{"compound": "the rock-salt TiC(001) / fcc Rh(111) junction", "system": "listed from the bottom up, matched at 10:15 surface cells, strained by up to 1%, each crystal's close-packed rows turned from the last one's by 4°", "method": "DFT (r2SCAN)", "remark": "an idealized interface", "net charge per unit area of the bottom TiC from Bader analysis [e/nm²]": 1.3, "net Bader charge per unit area of the upper Rh [e/nm²]": -1.3}